Computed values

At the GFN1-xTB (tight binding) level, Ga3AlP4 (Pmm2, orthorhombic) (under uniaxial strain of -1% in the [001] direction) shows a V/N of 22.1 Å³ per atom.
At the PBE+D3(BJ) level, Sn3PtS8 (C2/m, monoclinic) shows a formation energy from the elements of -0.52 eV/atom.